Calculated properties

According to HSE06 hybrid DFT, a neutral Ge$_{Hf}$ center (site 2 of 2) in GeHf$_{3}$O$_{8}$ [No. 10] (24-atom simulation cell) has a mean outward relaxation of the nearest neighbours around the defect of -0.129 angstrom and a largest displacement of a host atom of 0.154 angstrom.
According to GGA-PBEsol, the (010) surface of ordered In$_{0.6}$Ga$_{0.4}$P$_{0.2}$As$_{0.8}$ [No. 8] (6.2 Å thick) has an electron affinity of 4.68 eV.
According to revPBE0, Cd4Se3Te [Pc] has a calculated largest E$_{g}$ near the Fermi energy of 2.185 eV and a calculated energy of the lowest unoccupied state relative to the highest occupied state of 2.185 eV.
At the MACE-MPA-0 (machine-learned potential) level, AsClSr$_{2}$ [No. 166] shows a cell volume per atom of 32.2 Å3/atom.
According to DFT-LDA, the (110) surface of Cs2SeCl6 [Fm-3m] (14.5 Å film) has a calculated smallest direct gap of 2.780 eV.
According to rev-vdW-DF2, ordered Hf$_{0.25}$Zr$_{0.25}$Ti$_{0.5}$Te$_{2}$ [No. 12] has a calculated band gap E$_{g}$ of 0.00 eV.
At the r2SCAN meta-GGA level, an In$_{Si}$ center (site 2 of 2) in GeNi$_{2}$Pt$_{4}$Si$_{2}$ [No. 6] (substitution level 1/8) shows a lattice constant a of 6.422 angstrom, a length of lattice vector b of 3.598 angstrom, a length of lattice vector c of 6.339 angstrom, an average nearest-neighbor distance at the 9-coordinate dopant site of 2.665 angstrom and a relative change in volume per atom of 2.450 %.
According to HSE06 hybrid DFT, the (10-10) surface of Rh$_{2}$Ta$_{3}$V$_{3}$ [No. 155] (8.0 Å thick) has a N(E) within ~0.2 eV of E$_{F}$ of 0.694 states/eV per atom.
According to GGA-PBEsol, C$_{3}$SiV$_{4}$ [No. 194] has an elastic stiffness constant C$_{33}$ of 425.1 GPa, an elastic stiffness constant C$_{44}$ of 192.8 GPa and an isotropic Poisson ratio (VRH) of 0.245.
At the HSE06 hybrid DFT level, the (100) surface of Br$_{5}$Fr$_{2}$NbSe [No. 107] (11.3 Å thick) shows a γ$_{surf}$ of 0.07 J m-2.
According to MACE-MPA-0 (machine-learned potential), a neutral Vac$_{O}$ center in O$_{3}$SnZr [No. 148] (40-atom supercell, referenced to the pure elements) (remark: doubtful: it includes the strain energy of another functional's geometry) has a formation energy of 4.68 eV.
According to r2SCAN meta-GGA, La$_{4}$Pt [No. 87] (remark: doubtful: the average over energy may be far from the value at the Fermi level itself, and can even change the other way) has a N(E) within ~0.4 eV of E$_{F}$ of 1.240 states/eV per atom.